At the MGGAC level, an ultrathin sheet of H2Cd2O3 (P-3m1) (1 ML) shows an E_vac − E_CBM of 2.35 eV.

At the r²SCAN level, LaScTa2O8 (P2) shows an enthalpy of mixing ΔH_mix from the P2/c end members LaTaO4 and ScTaO4 of 51.31 meV per atom.

According to r2SCAN+SOC, ordered Zr0.5Ti0.5Pd (P4/mmm) has a density of states within about 0.4 eV of the Fermi energy of 0.955 states/eV per atom.

According to HSE06, Cd-site Zn (Zn_Cd) (site 2 of 3) in Cd3PCl3 (Pm) (1-in-12 replacement) has a calculated largest gap near EF of 2.045 eV and a calculated E_LUMO − E_HOMO of 2.045 eV. In the lab, undoped Cd3PCl3 (phase not stated) shows an optical gap of 2.7 eV (UV-visible absorption).

According to PET-OMat-S (machine-learned potential), Sr2MgAg (P4/mmm) has a formation energy of -0.16 eV atom⁻¹.

At the r²SCAN level, Y5HfP6 (C2/m) shows a density of states within about 0.4 eV of the Fermi energy of 0.171 states/eV per atom.

At the MS1 level, MnNi3Te2Se2 (Cmm2) shows a density of states within about 0.4 eV of the Fermi energy of 0.606 states/eV per atom.

At the PBEsol level, a (100)-oriented slab of Hf2IrCo2 (thickness: approx. 10 Å, indexing: ordered cell) shows a vacuum work function of 3.67 eV.

At the LAK level, the neutral Ba vacancy (V_Ba) in BaCu2O4 (I4_1/a) (28-atom host supercell, chemical potentials taken from the elemental phases) (remark: doubtful: it includes the strain energy of another functional's geometry) shows an E_form of 9.60 eV.

At the optB86b-vdW level, YCoGe2 (Cmcm) shows a density of states within about 0.2 eV of the Fermi energy of 0.489 states/eV per atom.

According to HSE06, a (110) slab of TiNbRu2 (P4/mmm) (film 8.6 angstroms in thickness) has a vacuum work function of 4.57 eV.

At the HSE06 level, V2Au3 (P4/nmm) shows a calculated energy band gap of 0.00 eV.

According to r2SCAN+SOC, a (10-11) slab of TaPd3 (P6_3/mmc) (film 13.2 angstroms in thickness) has a vacuum work function of 4.21 eV.

At the r²SCAN level, P-site As (As_P) in Ti4CP2N (P-3m1) (1-in-8 replacement) shows an energy of substitution of 0.58 eV.

According to r²SCAN, Ti6CoNi2Pd3 (Cmmm) has a formation energy of -0.41 eV atom⁻¹.

According to r²SCAN, a (101) slab of PdAuAl4 (P4/mmm) (film 3.4 angstroms in thickness) (remark: doubtful) has a vacuum work function of 4.29 eV.